formula; case; functional; remark; ⁷¹Ga C_Q [MHz]
amorphous In-Ga-Zn-O (In:Ga:Zn = 1:4:1); Ga atom (bonded to 4 O at 1.82 to 1.87 Å) (the lower in coupling of 2 such), pristine, quenched model 8; r²SCAN with semicore states; "such values missed their lab check; a learned potential made the glass"; -5.4